Calculated properties

GeO2 glass, one He atom, at one cell's bottleneck, in a ring of 8 Ge and 8 O atoms, centred 1.98 Å from the nearest atom of the undisturbed glass, closest contact He to O 2.28 Å by transition-state theory on r²SCAN+rVV10 (remark: not checked against measurements; a learned potential made the glass; uncertain by an order of magnitude or more; a real film may be far more permeable) → log10 of the permeability in mol/(m s Pa) (that cell's, dilute gas, 25 °C) -20.5, log10 of the permeability in mol/(m s Pa) (that cell's, dilute gas, 200 °C) -17.6, log10 of the permeability in mol/(m s Pa) (that cell's, dilute gas, 400 °C) -16.2